## Y<sub>8</sub>Si<sub>3</sub>PTe<sub>3</sub> (R-3m)
r2SCAN+rVV10 results
λ<sub>dip</sub> (reflectance): 520 nm
reflectance R(λ<sub>dip</sub>): 30 %

## TmRuB<sub>2</sub> (Pnma)
r²SCAN results
K<sub>0</sub>: 203 GPa